{"compound": "Ti6NbZn", "space_group": "P4/mmm, #123", "method": "r²SCAN", "product of resistivity and electron mean free path along the least favourable axis [×10⁻¹⁶ Ω m²]": 16.2}
{"compound": "LiAu5", "space_group": "Cmmm, #65", "method": "r²SCAN", "real part of the dielectric function at 633 nm": -14, "absorptive part ε_2 of the complex permittivity for 633 nm light": 7.2}
{"compound": "CaPd2Zn3", "space_group": "P6/mmm, #191", "method": "r²SCAN", "average Bader volume per Ca atom [Å3]": 14.0, "average Bader volume per Pd atom [Å3]": 20.5, "average Bader volume per Zn atom [Å3]": 16.2}
{"compound": "ZrSnSe3S", "space_group": "Pmn21, #31", "method": "r²SCAN+rVV10", "interband contribution to ε_2 at 0.5 eV": 0.50, "interband contribution to ε_2 at 0.75 eV": 1.7, "interband contribution to ε_2 at 1 eV": 3.5, "interband contribution to ε_2 at 1.25 eV": 3.7, "interband contribution to ε_2 at 1.5 eV": 6.7, "interband contribution to ε_2 at 2 eV": 6.9}
{"compound": "C9H16N3O2P", "space_group": "P21, #4", "method": "r²SCAN+rVV10", "calculated electronic band gap [eV]": 4.16}
{"compound": "Bi2PdAuO6", "space_group": "P21/c", "method": "r²SCAN", "net magnetic moment μ [Bohr magnetons per atom]": 0.00}
{"compound": "Hg3NbF6", "space_group": "P-31m", "method": "r²SCAN+rVV10", "lightness in the CIE L*a*b* color space": 84, "a* (CIELAB colour)": 0.00, "yellowness (b*)": 2, "C* value in CIELAB color space": 2}
{"compound": "MoCuP2", "space_group": "P63/mmc, #194", "method": "r²SCAN", "real part of the dielectric function at 633 nm": 10, "absorptive part ε_2 of the complex permittivity for 633 nm light": 15}
{"compound": "Ag3Te2Se", "space_group": "Immm, #71", "method": "r²SCAN", "interband contribution to ε_2 at 3 eV": 0.59, "interband contribution to ε_2 at 5 eV": 7.2}
{"compound": "Pd5AgAu2", "space_group": "Pbam", "method": "r²SCAN", "lightness in the CIE L*a*b* color space": 82, "a* (CIELAB colour)": 1, "yellowness (b*)": 5, "C* value in CIELAB color space": 5}
{"compound": "Sc3MoRu4", "space_group": "P4/mmm", "method": "r²SCAN", "interband contribution to ε_2 at 3 eV": 21, "interband contribution to ε_2 at 5 eV": 13}
{"compound": "Na3Ti2VO6", "space_group": "P-1", "method": "HSE06", "largest unsigned sphere-projected magnetic moment among vanadium sites [μ_B]": 2.09, "largest unsigned sphere-projected magnetic moment among titanium sites [μ_B]": 0.65}
{"compound": "RbMgFe2Br8", "space_group": "P1, #1", "method": "HSE06", "calculated electronic band gap [eV]": 1.37}
{"compound": "Ba3Pd4P4", "space_group": "C2/m, #12", "method": "r²SCAN", "lightness in the CIE L*a*b* color space": 64, "a* (CIELAB colour)": 5, "yellowness (b*)": 6, "C* value in CIELAB color space": 8}
{"compound": "La3NiGa3", "space_group": "C2/m, #12", "method": "r²SCAN", "shortest Ni–Ga bond length [angstrom]": 2.48, "nearest-neighbour Ga–Ga distance [angstrom]": 2.59, "shortest La–Ga bond length [angstrom]": 3.09}
{"compound": "Sr2IrPdIn4", "space_group": "Amm2", "method": "r²SCAN", "interband contribution to ε_2 at 0.5 eV": 58, "interband contribution to ε_2 at 0.75 eV": 37, "interband contribution to ε_2 at 1 eV": 22, "interband contribution to ε_2 at 1.25 eV": 27, "interband contribution to ε_2 at 1.5 eV": 20, "interband contribution to ε_2 at 2 eV": 13}